Calculated properties

compound; symmetry; case; functional; remark; γ_surf [J/m^2]; lab value
AcZnAsO; P4/nmm; (101) surface, 7.6 Å film; BEEF-vdW; doubtful: it includes the strain energy of another functional's geometry; 0.8; -
LaNiCuAl2; P4/nmm; (1 0 0) surface plane, 6.3 Å film; DFT (r2SCAN); -; 1.3; -
CsMnInCl6; P312; (11-20) surface plane, 13.1 Å film; hybrid DFT (HSE06); -; 0.1; -
ordered CdSe0.75Te0.25; R3m; (11-20) surface plane, 4.4 Å film; DFT-PBEsol; -; 0.3; -
SrLa5In4; P4/mmm; (1 1 0) surface plane, 8.3 Å film; DFT-PBEsol; -; 0.8; -
wurtsalt ZnZrN2; -; (11-20) surface plane, 4.9 Å film; r2SCAN+rVV10; -; 1.9; -
SrYSe2F; P4/nmm; (1 0 0) surface plane, 6.1 Å film; DFT (r2SCAN); doubtful: it includes the strain energy of another functional's geometry; 0.9; -
Au2Zn2In; I4/mmm; (101) surface, 10.7 Å film; optB88-vdW; doubtful: it includes the strain energy of another functional's geometry; 0.9; -
LaRu2GeSi; I4mm; (100) surface, 6.3 Å film; hybrid DFT (HSE06); doubtful: it includes the strain energy of another functional's geometry; 2.1; -
WAg; Cmme; (100) surface, 6.3 Å film; DFT-PBEsol; -; 2.1; -
Ga-III; I4/mmm; (110) surface, 14.0 Å film; MACE-MPA-0 (machine-learned potential); -; 0.5; Ga (Cmce): mean surface energy 0.77 J/m² (293 K)
Zr6SiSb2; P-62m; (10-10) surface plane, 19.5 Å film; r2SCAN+SOC; doubtful: it includes the strain energy of another functional's geometry; 1.5; -
Pd4Cu5; Immm; (010) surface, 8.0 Å film; MEAM (force field); -; 1.8; -
SrHN; Cmcm; (001) surface, 13.6 Å film; DFT (r2SCAN); -; 0.4; -
Pd2Ge3; Pnma; (0 0 1) surface plane, 12.6 Å film; DFT-PBEsol; -; 1.3; -
Hf2IrSi2; Immm; (1 0 0) surface plane, 3.8 Å film; HSE12+SOC; doubtful: it includes the strain energy of another functional's geometry; 2.7; -
Pd2AgSn4; R-3m; (10-11) surface plane, 3.7 Å film; r2SCAN+D3(BJ); -; 0.9; -
VCoGe; Pnma; (1 0 0) surface plane, 11.9 Å film; BEEF-vdW; doubtful: it includes the strain energy of another functional's geometry; 2.3; -
monoclinic ZrO2; P2_1/c; (1 1 0) surface plane, 10.9 Å film; DFT (LDA); doubtful: it includes the strain energy of another functional's geometry; 1.5; ZrO2 (monoclinic, P21/c): mean surface energy 1.9 J/m² (surface enthalpy, derived from experimental data)
Li3In2; R-3m; (10-11) surface plane, 7.8 Å film; AM05; -; 0.8; -
InAlSe2; Cc; (010) surface, 13.0 Å film; DFT-PBEsol; -; 0.3; -
Ta5Mo; C2/m; (1 0 0) surface plane, 19.6 Å film; r2SCAN+SOC; doubtful: it includes the strain energy of another functional's geometry; 2.8; -
Zr2NbPd; P4/mmm; (1 1 0) surface plane, 9.5 Å film; optB88-vdW; doubtful: it includes the strain energy of another functional's geometry; 2.0; -
CuCo2As2O8; P-1; (001) surface, 6.2 Å film; hybrid DFT (HSE06); -; 0.3; -
TiNb4Ge3; I4/mcm; (101) surface, 11.2 Å film; PET-OMAD-S (machine-learned potential); -; 2.0; -
ZrPt8; I4/mmm; (1 1 0) surface plane, 11.9 Å film; vdW-DF3-opt1; doubtful: it includes the strain energy of another functional's geometry; 2.1; -
SrTl3; Pm-3m; (1 1 1) surface plane, 8.4 Å film; DFT (r2SCAN); -; 0.4; -
La4N2O3; C2/m; (0 1 0) surface plane, 7.3 Å film; r2SCAN+rVV10; -; 1.2; -
Ga2Al2N3P; R3m; (11-20) surface plane, 6.5 Å film; hybrid DFT (HSE06); doubtful: it includes the strain energy of another functional's geometry; 0.9; -
HfZr2NbN4; P4/mmm; (1 1 0) surface plane, 4.5 Å film; HSE03; doubtful: it includes the strain energy of another functional's geometry; 1.5; -
InGeTe3; P2_1/m; (0 1 0) surface plane, 6.4 Å film; PET-OMAD-S (machine-learned potential); -; 0.3; -
Ti4AuC2Sb; P-6m2; (11-20) surface plane, 7.8 Å film; DFT (r2SCAN); -; 1.8; -